formula; case; method; remark; result
noncrystalline SiO2 surface with 4.1 OH per 100 Å²; "etch step (*O)2SiF2 + H2S(g) → (*O)SiF2(SH) + *OH (H2S breaking the Si-O back bond; once the site has reacted with 1 HF), fourfold-coordinated Si, initially 1.57/1.58 Å from its F neighbors and 1.60/1.61 Å from its O neighbors, 1.61 Å bond dissociates, 1.45 nm² simulation cell"; HSE06-D3(BJ)//r²SCAN+rVV10 with a CCSD(T) cluster correction; "not checked against measurements; one patch of a glass that a learned potential made; one site of one small amorphous model; the surface is metastable, as it has a lower form"; "adsorption energy before reaction (negative if bound) -0.41 eV; reaction energy (from the separated reactants to the product) 0.41 eV"
(110)-oriented silicon in which every top surface atom carries one H atom; etch step (*Si)(*SiH)2Si(OH) + H2O(g) → (*Si)(*SiH)Si(OH)2 + *SiH2 (H2O breaking the Si-Si chain bond), 1.25 nm² supercell; HSE06-D3(BJ)//r²SCAN+rVV10 with a CCSD(T) cluster correction; not checked against measurements; "adsorption energy before reaction (negative if bound) -0.31 eV; reaction energy (from the separated reactants to the product) 0.29 eV"
β-Si3N4(0001) with a mixed termination of 6.0 NH2 nm⁻² and 6.0 NH nm⁻²; etch step (*N)2(*NH)SiCl + HF(g) → (*N)2(*NH)SiF + HCl(g) (HF replacing Cl), 1.50 nm² supercell; HSE06-D3(BJ)//r²SCAN+rVV10; not checked against measurements; "adsorption energy before reaction (negative if bound) -0.47 eV; reaction energy (from the separated reactants to the separated products) -0.42 eV; reaction energy (from the separated reactants to the adsorbed products, before desorption) -0.81 eV; desorption energy of the gaseous product 0.39 eV"
HfO2(-111) (monoclinic phase, bare surface); etch step Br2(g) → Br (on 1 Hf and 1 O) + Br (on 2 Hf) (Br2 breaking its Br-Br bond), surface unit cell of 1.31 nm²; HSE06-D3(BJ)//r²SCAN+rVV10; not checked against measurements; "adsorption energy before reaction (negative if bound) -0.88 eV; reaction energy (from the separated reactants to the product) -1.18 eV"
clean germanium (001) surface with a 2×1 reconstruction; "reaction SiH2Cl2(g) → SiHCl2* + H* (dissociative adsorption; SiHCl2 goes to the Ge atom and H to the Si atom) at the two atoms of one dimer (bare Ge and bare Si), surface cell area 2.56 nm²"; rev-vdW-DF2//r²SCAN+rVV10; not checked against measurements; "adsorption energy before reaction (negative if bound) -0.43 eV; reaction energy (from the separated reactants to the product) -1.72 eV"
H-covered 4H-SiC(000-1); "reaction NH3(g) + H* → NH2* + H2(g) (exchange with a surface group; the two bonds swap partners) at a surface C atom, 0.98 nm² cell"; rev-vdW-DF2//r²SCAN+rVV10; not checked against measurements; "adsorption energy before reaction (negative if bound) -0.13 eV; reaction energy (from the separated reactants to the separated products) 1.09 eV; reaction energy (from the separated reactants to the adsorbed products, before desorption) 1.04 eV; desorption energy of the gaseous product 0.05 eV"
GaAs (110) surface, otherwise clean; "reaction AsH3(g) + CH3* → AsH2* + CH4(g) (exchange with a surface group; the molecule's H atom bonds to the surface group's C atom, and the rest of the molecule stays on the surface) at a surface Ga atom, H on an adjacent As, 1.35 nm² surface cell"; RPBE//r²SCAN+rVV10; not checked against measurements; "adsorption energy before reaction (negative if bound) -0.06 eV; reaction energy (from the separated reactants to the separated products) -0.53 eV; reaction energy (from the separated reactants to the adsorbed products, before desorption) -0.38 eV; desorption energy of the gaseous product -0.15 eV"
otherwise H-covered Ge(110); reaction H2O(g) → OH* + H* (dissociative adsorption) at two bonded surface atoms (bare Ge and bare Ge), 1.36 nm² cell; r²SCAN+rVV10; not checked against measurements; "adsorption energy before reaction (negative if bound) -0.71 eV; reaction energy (from the separated reactants to the product) -1.45 eV"
AlN(10-10) with OH on every surface Al and H on every surface N, one per atom; reaction O-H* + MoO2Cl2 → O-MoO2Cl* + HCl (first ligand exchange), surface cell area 0.93 nm²; ωB97M-V//r²SCAN+rVV10; not checked against measurements; "adsorption energy before reaction (negative if bound) -1.72 eV; reaction energy (from the separated reactants to the separated products) -0.51 eV; reaction energy (from the separated reactants to the separated products, at the best site found) -0.57 eV; reaction energy (from the separated reactants to the adsorbed products, before desorption) -0.78 eV; desorption energy of the gaseous product 0.28 eV"